Simulation summary

formula, symmetry, system, functional, remark, isotropic hyperfine parameter a for ²⁷Al [MHz], ²⁷Al dipolar hyperfine coupling b (A_∥ = a_iso + 2b) [MHz]
wurtzite AlN, P63mc, "Ge on Al's site next to a vacancy of N, charge -1, spin 1/2, about Cs symmetry, nucleus: Al with 4 N at 1.86 to 1.90 Å, 5.27 Å from the atom with the most spin, mean of 2 alike", PBEsol on HSE06 geometries, "this charge is never the stable one; rough, as it's sensitive to the k-mesh; the isotropic part lacks core polarization", 15.9, 1.55
alpha-Al2O3, R-3c, "C on Al's site next to Ca on Al's site, charge -3, spin 1/2, about C1 symmetry, nucleus: Al with 6 O at 1.81 to 2.04 Å, 2.78 Å from the atom with the most spin", PBEsol on HSE06 geometries, the isotropic part lacks core polarization, 49.4, 3.16
zircon-type ZrSiO4, -, "Al-P pair (AlSi–PSi), charge +1, spin 1/2, about Cs symmetry, nucleus: Al with 4 O at 1.71 to 1.81 Å, part of the defect, 1.81 Å from the atom with the most spin", DD-PBE0 on HSE06 geometries, the isotropic part lacks core polarization, -21.9, 1.45